Calculated properties

r2SCAN run on tetragonal Sc₂MgRh₂ (P4/mbm, No. 127) finished: states at the Fermi level = 0.35 per eV per atom
r2SCAN run on hexagonal WAl₅ (P6₃22, No. 182) finished: states at the Fermi level = 0.15 per eV per atom
r2SCAN run on Hf4Ir7Si6 (Im-3m) finished: states at the Fermi level = 0.20 per eV per atom
r2SCAN run on tetragonal Ca₄LaAg₅ (P4/mmm, No. 123) finished: states at the Fermi level = 0.80 per eV per atom
r2SCAN run on monoclinic Pd₄Pt₂In (C2/m, No. 12) finished: states at the Fermi level = 0.81 per eV per atom
r2SCAN run on rhombohedral TiV₂C₂ (R3̄m, No. 166) finished: states at the Fermi level = 0.29 per eV per atom
r2SCAN run on rhombohedral Ba₃Pd₈Bi (R3m, No. 160) finished: states at the Fermi level = 0.59 per eV per atom
r2SCAN run on hexagonal YbHgPb (P6₃/mmc, No. 194) finished: states at the Fermi level = 0.74 per eV per atom
r2SCAN run on tetragonal SrCu₄BiP₂ (P4/mmm, No. 123) finished: states at the Fermi level = 0.30 per eV per atom
r2SCAN run on orthorhombic YOsB₂ (Pnma, No. 62) finished: states at the Fermi level = 0.36 per eV per atom
r2SCAN run on tetragonal Ta₅Sb₄ (I4/m, No. 87) finished: states at the Fermi level = 0.39 per eV per atom
r2SCAN run on monoclinic Y₂Ir₂Ga₃ (C2/m, No. 12) finished: states at the Fermi level = 0.44 per eV per atom
r2SCAN run on tetragonal MnPd₁₄Au (P4/mmm, No. 123) finished: states at the Fermi level = 1.11 per eV per atom
r2SCAN run on monoclinic Ti₂Mo₄Ga₃C₃ (C2/c, No. 15) finished: states at the Fermi level = 0.44 per eV per atom
r2SCAN run on tetragonal YScTa₂Ge₂ (P4mm, No. 99) finished: states at the Fermi level = 0.36 per eV per atom
r2SCAN+rVV10 run on orthorhombic TaNb₂WSe₈ (Imm2, No. 44) finished: states at the Fermi level = 0.24 per eV per atom
r2SCAN run on hexagonal MgCuIn (P6̄2m, No. 189) finished: states at the Fermi level = 0.28 per eV per atom
r2SCAN run on CoRh5Ga6 (Immm) finished: states at the Fermi level = 0.34 per eV per atom
r2SCAN run on Ag3Au4Ge (I4/mmm) finished: states at the Fermi level = 0.27 per eV per atom
r2SCAN run on Y2ZnAl2 (C2/m) finished: states at the Fermi level = 0.43 per eV per atom
r2SCAN run on monoclinic Ca₄IrAg (C2/c, No. 15) finished: states at the Fermi level = 0.53 per eV per atom
r2SCAN run on tetragonal Sc₂RhGa (P4/mmm, No. 123) finished: states at the Fermi level = 0.53 per eV per atom
r2SCAN run on Ni3Ir3Ga2 (Pmmm) finished: states at the Fermi level = 0.57 per eV per atom
r2SCAN run on hexagonal MnTa₄Se₈ (P6₃/mmc, No. 194) finished: states at the Fermi level = 0.24 per eV per atom